Simulation summary

Calculations on Sr6ScCr(BO3)6 [No. 148] with r²SCAN+U and HSE06 yield a highest polar longitudinal frequency of 1349 cm-1.

With r²SCAN and r²SCAN+rVV10, we obtain for CsHf2Br9 [No. 13] a highest polar longitudinal frequency of 251 cm-1.